Computed values

1. Pd7Ga2O10 (space group P2/m), gap: HSE06, wavelength: 227, period: 118, width: 35, height: 176: Meep, on r2SCAN wire-grid extinction ratio at 227 nm 41.8 dB, wire-grid transmittance at 227 nm 27 %